First-principles data

| Crystal | Symmetry | Case | Theory | Result |
|---|---|---|---|---|
| TiTaSi₂ | #187 | (010) slab, 4.4 Å thick | GGA-PBEsol | average nearest-neighbor distance ⟨dNN⟩ 2.554 Å; vertical distance between the film's topmost and bottommost nuclei 2.582 Å; shortest nearest-neighbor distance 2.518 Å |
| LiCuCl₂ | #156 | (11-20) slab, 5.8 Å thick | GGA-PBE | E_surf 0.08 J/m^2 |